First-principles data

Q: What does HSE06 give for IrCuZnGa(100) surface (space group I4̄m2) (film thickness 5.7 Å) (remark: doubtful: it includes the strain energy of another functional's geometry)?
A: The specific surface energy is 1.52 J m⁻².

Task: estimate the r2SCAN result for InAu₃Sn (space group Pmmn).
Answer: heat of formation -0.15 eV/atom

Q: What does HSE06 give for YZrP₂ (space group R3̄m)?
A: The mean density of states in a window of roughly ±0.2 eV centred on E_F is 0.327 states/eV per atom and the mean magnitude of the group velocity on the Fermi surface is 7.346 10⁵ m/s.

Task: estimate the v2-sregTM result for a slab cut parallel to the (112̄0) plane of CaLaPd₄Ga₂ (thickness t ≈ 9 Å).
Answer: E_vac − E_F 3.67 eV

Task: estimate the BEEF-vdW result for Se at the Br position (SeBr) (site 2 of 3) in CuFeBr₃I (space group P1) (1-in-12 replacement) (remark: doubtful).
Answer: cell spin magnetic moment 1.002 μ_B

Q: What does PBEsol give for W at the Si position (WSi) in Hf₅Si₃ (space group P6₃/mcm) (1-in-12 replacement)?
A: The substitution energy is 3.32 eV.

Q: What does PBEsol+SOC give for Hf₃MnIr₂(110) surface (space group P4/mmm) (film thickness 4.6 Å)?
A: The E_vac − E_F is 4.09 eV.

Q: What does HSE06 give for Ru₂IrSi₃ (space group P4/mmm)?
A: The mean density of states in a window of roughly ±0.2 eV centred on E_F is 0.311 states/eV per atom.

Q: What does r2SCAN give for a neutral Sn vacancy in Ba3Sn2BiO9 (space group P-3m1) (30-atom cell, from the pure elements) (remark: doubtful: a missing or small moment may come from starting with too little spin, or none)?
A: The defect formation enthalpy ΔH_f is 9.31 eV.

Q: What does r2SCAN give for In at the Ga position (InGa) (5-fold site) in LaGa₆ (space group P4/nbm) (1-in-24 replacement)?
A: The substitution energy is 0.41 eV.

Task: estimate the r2SCAN result for a neutral Mg interstitial (Mgᵢ) in MgAu₈Al₂ (space group P1̄) (supercell size: 33 atoms).
Answer: mean density of states in a window of roughly ±0.4 eV centred on E_F 0.221 states/eV per atom

Q: What does MACE-MPA-0 (machine-learned potential) give for Nb₂PdAl₃(101̄0) surface (space group P6₃/mmc) (film thickness 13.5 Å)?
A: The specific surface energy is 1.85 J m⁻².

Task: estimate the HSE06 result for Pb at the Ti position (PbTi) in Ti₂Nb₂C₃N (space group R3̄m) (1-in-8 replacement).
Answer: mean density of states in a window of roughly ±0.4 eV centred on E_F 0.286 states/eV per atom

Task: estimate the HSE06 result for Au at the In position (AuIn) in MgAgCuIn (space group F4̄3m) (1-in-8 replacement).
Answer: mean density of states in a window of roughly ±0.4 eV centred on E_F 0.182 states/eV per atom

Task: estimate the HISS result for the (100) surface of CdSe (space group P42/mnm) (11.1 Å film) (remark: doubtful: it includes the strain energy of another functional's geometry).
Answer: specific surface energy 0.23 J m⁻²

Q: What does PBEsol give for Nb at the Ta position (NbTa) in β-Li₃TaO₄ (1-in-4 replacement)?
A: The substitution energy is 0.60 eV.

Q: What does LDA give for the (001) surface of cubic CaZrF6 (space group Fm-3m) (4.3 Å film)?
A: The electron affinity χ is 2.75 eV.

Q: What does r2SCAN give for Li2YLuS4 (space group I-4m2)?
A: The polycrystalline longitudinal elastic wave velocity v_l is 5.240 km s⁻¹, the polycrystalline transverse sound velocity is 3.151 km s⁻¹ and the θ_D from elastic constants is 382.0 K.

Task: estimate the PBEsol result for copper substituting for boron in Mg3BN3 (space group P4/mmm) (substitution level 1/8).
Answer: cell spin magnetic moment 2 μ_B and max. atomic spin moment m_s 0.201 μ_B

Task: estimate the PBEsol result for TbB₆(111) surface (space group Pm3̄m) (film thickness 9.4 Å).
Answer: average nearest-neighbor distance 1.796 angstrom, slab thickness d between the centres of the outermost atoms 7.772 angstrom and minimum nearest-neighbour distance 1.607 angstrom

Q: What does HSE06 give for BeCd₂SeTe₂(010) surface (space group Imm2) (film thickness 8.5 Å)?
A: The specific surface energy is 0.27 J m⁻².

Q: What does PBEsol give for NbNi₄P₂(001) surface (space group P4₂/mnm) (film thickness 3.5 Å)?
A: The specific surface energy is 2.28 J m⁻².

Task: estimate the HSE06 result for CdZn₄S₂Te₃(112̄0) surface (space group R3m) (film thickness 4.2 Å).
Answer: electron affinity χ 2.92 eV

Q: What does PET-OMat-S (machine-learned potential) give for MnNi₂Ga₃ (space group P4/mmm)?
A: The C44 is 82.47 GPa, the polycrystalline Poisson's ratio ν (Hill average) is 0.339, the polycrystalline longitudinal elastic wave velocity v_l is 4.938 km s⁻¹, the polycrystalline transverse sound velocity is 2.435 km s⁻¹ and the θ_D from elastic constants is 349.3 K.